Simulation summary

The (100) surface of Fe2Co (Fmmm) (4.2 Å film) was studied in DFT (LDA), where its net spin moment equals 2.41 μB/atom.
Within PW91, a (100)-oriented surface of Li2FeNiO4 (I-4m2) (3.9 Å thick layer) is found to have a net spin moment of 0.64 μB/atom.
A film with its surfaces parallel to the (010) planes of CoFe (≈12-Å-thick layer, film plane {110} in the underlying cubic frame, outermost Fe exchanged for Mo) was studied in DFT-PBEsol, where its net spin moment equals 1.45 μB/atom.
Within DFT-PBE, LiCoF4 (P21/c) (remark: not the ground state) is found to have a net spin moment of 0.67 μB/atom.
Within DFT (LDA), FeCo2Ni3 (C2/m) is found to have a net spin moment of 1.24 μB/atom.
A (100) film of Mg3ZnO4 (about 8 Å thick, with Cu for the outermost Mg) was studied in DFT-PBE, where its net spin moment equals 0.03 μB/atom.
Within DFT-PBE, Ba2SbVO6 (Pm) is found to have a net spin moment of 0.07 μB/atom.
FeMo2Ni2 (C2/m) was studied in DFT-PBE (remark: not the ground state), where its net spin moment equals 0.40 μB/atom.
Within DFT-PBEsol, a (001)-oriented surface of ferrite (iron) (7.1 Å thick layer) is found to have a net spin moment of 2.69 μB/atom.
Within DFT-PBEsol, a (010)-oriented surface of Fe2Co2PtNi (Amm2) (5.5 Å thick layer) is found to have a net spin moment of 1.79 μB/atom.
A (0001)-oriented surface of hexagonal gadolinium chloride (4.0 Å thick layer) was studied in DFT-PBEsol, where its net spin moment equals 1.75 μB/atom.
Within DFT-PBEsol, a film with its surfaces parallel to the (100) planes of ordered NiGe0.5Si0.5 (around 9 angstroms thick, outermost germanium swapped out for vanadium) is found to have a net spin moment of 0.25 μB/atom.
Within DFT-PBE, a (001)-oriented surface of Cu2Sb-type manganese aluminum germanide (11.7 Å thick layer) is found to have a net spin moment of 0.73 μB/atom.
Within DFT (LDA), tetragonal FeTe (P4/nmm) is found to have a net spin moment of 1.15 μB/atom.
The (10-10) surface of hcp Co (P63/mmc) (6.4 Å film) was studied in RPBE, where its net spin moment equals 1.70 μB/atom.
Within DFT-PBEsol, Fe5PtNi4 (P4/mmm) is found to have a net spin moment of 1.61 μB/atom.